First-principles data

Task: estimate the LAK on r2SCAN geometries result for an O atom (bonded to 2 Ga and 1 Zn; 2.84 Å from the defect) at interstitial H (charge -1; as a hydroxyl; nearest metals Ga at 2.5 Å, Ga at 2.7 Å, In at 2.7 Å, In at 2.7 Å and Zn at 2.8 Å) in amorphous 1:4:1 indium-gallium-zinc oxide (remark: such values missed their lab check; a learned potential made the glass; metals trap two of the electrons, and in HSE06 such forms are almost never as stable as charge +1; includes a lasting rearrangement of the glass).
Answer: ¹⁷O quadrupole coupling C_Q (eQV_zz/h) 5.69 MHz

Q: What does LAK on r2SCAN geometries give for an O atom (bonded to 4 In; 3.98 Å from the defect) (the lower in coupling of 2 such) at interstitial H (charge +1; as a hydroxyl; nearest metals In at 2.6 Å, In at 2.6 Å, In at 2.6 Å, In at 2.8 Å and In at 3.2 Å) in amorphous In-Ga oxide (In:Ga = 3:1) (remark: such values missed their lab check; a learned potential made the glass; includes a lasting rearrangement of the glass)?
A: The ¹⁷O quadrupole coupling C_Q (eQV_zz/h) is -2.22 MHz.

Q: What does r2SCAN give for an O atom (bonded to 1 In and 2 Ga; 2.59 Å from the defect) at an O vacancy with one H 3.9 Å away (charge -1; as H on metal; the missing O was bonded to 2 Ga and 1 Zn; the metals nearest to the vacant site are Ga at 1.3 Å, Ga at 2.1 Å, In at 2.1 Å, Ga at 3.3 Å and Ga at 3.4 Å) in amorphous 1:2:1 indium-gallium-zinc oxide (remark: such values missed their lab check; a learned potential made the glass; metals trap two of the electrons, and in HSE06 such forms are almost never as stable as charge +1)?
A: The ¹⁷O quadrupole coupling C_Q (eQV_zz/h) is 5.35 MHz and the EFG asymmetry parameter η is 0.54.

Task: estimate the LAK on r2SCAN geometries result for an O atom (bonded to 1 In and 3 Zn; 3.52 Å from the defect) at an O vacancy with one H 2.2 Å away (charge -1; as H on metal; the missing O was bonded to 1 In, 1 Ga and 1 Zn; the metals nearest to the vacant site are In at 1.6 Å, Ga at 1.7 Å, Zn at 2.5 Å, Zn at 2.7 Å and Ga at 3.7 Å) in InGaZnO₄ in the amorphous state (remark: such values missed their lab check; a learned potential made the glass; metals trap two of the electrons, and in HSE06 such forms are almost never as stable as charge +1).
Answer: ¹⁷O quadrupole coupling C_Q (eQV_zz/h) 1.27 MHz

Task: estimate the r2SCAN result for an O atom (bonded to 3 In and 1 Zn at 2.10 to 2.24 Å) in amorphous 2:1:2 indium-gallium-zinc oxide (defect-free, melt-quenched sample 6) (remark: such values missed their lab check; a learned potential made the glass).
Answer: ¹⁷O quadrupole coupling C_Q (eQV_zz/h) 2.18 MHz and EFG asymmetry parameter η 0.47

Q: What does HSE06 on r2SCAN geometries give for an O atom (bonded to 2 In and 1 Ga at 1.88 to 2.15 Å) in amorphous In-Ga oxide (In:Ga = 1:1) (defect-free, quenched sample 6) (remark: such values missed their lab check; a learned potential made the glass)?
A: The ¹⁷O quadrupole coupling C_Q (eQV_zz/h) is 4.74 MHz.

Task: estimate the r2SCAN result for an O atom (bonded to 2 In and 2 Zn; 3.00 Å from the defect) at an O vacancy holding one H (charge +1; as H on metal; the missing O was bonded to 1 In and 3 Zn; nearest metals Zn at 2.0 Å, Zn at 2.1 Å, In at 2.4 Å, Zn at 2.8 Å and Zn at 3.4 Å) in amorphous In-Zn oxide (In:Zn = 1:3) (remark: such values missed their lab check; a learned potential made the glass).
Answer: ¹⁷O quadrupole coupling C_Q (eQV_zz/h) 1.39 MHz and EFG asymmetry parameter η 0.58

Task: estimate the LAK on r2SCAN geometries result for an O atom (bonded to 4 Zn; 2.85 Å from the defect) at an O vacancy holding one H (charge +1; as H on metal; the missing O was bonded to 5 Zn; nearest metals Zn at 2.1 Å, Zn at 2.1 Å, Zn at 2.4 Å, Zn at 2.4 Å and Zn at 2.8 Å) in non-crystalline Ga-Zn oxide of metal composition Ga:Zn = 1:5 (remark: such values missed their lab check; a learned potential made the glass; the sign means little, as η is near 1).
Answer: ¹⁷O quadrupole coupling C_Q (eQV_zz/h) -2.66 MHz

Q: What does LAK on r2SCAN geometries give for an O atom (bonded to 3 Ga; 2.60 Å from the defect) at an O vacancy with one H 2.1 Å away (charge -1; as H on metal; the missing O was bonded to 3 Ga; the metals nearest to the vacant site are Ga at 1.4 Å, Ga at 1.6 Å, Ga at 2.2 Å, Ga at 3.2 Å and Ga at 3.6 Å) in Ga₂O₃ in the amorphous state (remark: such values missed their lab check; a learned potential made the glass; metals trap two of the electrons)?
A: The ¹⁷O quadrupole coupling C_Q (eQV_zz/h) is 6.08 MHz.

Q: What does LAK on r2SCAN geometries give for an O atom (bonded to 3 In; 3.91 Å from the defect) at interstitial H (charge -1; as H on metal; nearest metals Ga at 1.6 Å, In at 2.1 Å, In at 2.9 Å, Zn at 3.4 Å and Ga at 3.7 Å) in amorphous 2:1:3 indium-gallium-zinc oxide (remark: such values missed their lab check; a learned potential made the glass; usually not the lowest form at this charge; includes a lasting rearrangement of the glass)?
A: The ¹⁷O quadrupole coupling C_Q (eQV_zz/h) is 3.25 MHz.

Q: What does HSE06 on r2SCAN geometries give for an O atom (bonded to 3 Ga; 3.25 Å from the defect) at an O vacancy holding one H (charge +1; as H on metal; the missing O was bonded to 1 In and 2 Ga; nearest metals Ga at 1.6 Å, In at 2.3 Å, Ga at 2.7 Å, Ga at 2.9 Å and Ga at 3.2 Å) in non-crystalline In-Ga oxide of metal composition In:Ga = 1:5 (remark: such values missed their lab check; a learned potential made the glass; includes a lasting rearrangement of the glass)?
A: The ¹⁷O quadrupole coupling C_Q (eQV_zz/h) is 6.16 MHz.

Q: What does HSE06 on r2SCAN geometries give for an O atom (bonded to 2 In and 2 Ga at 1.89 to 2.44 Å) in amorphous 3:1:1 indium-gallium-zinc oxide (defect-free, melt-quenched sample 8) (remark: such values missed their lab check; a learned potential made the glass)?
A: The ¹⁷O quadrupole coupling C_Q (eQV_zz/h) is -3.28 MHz.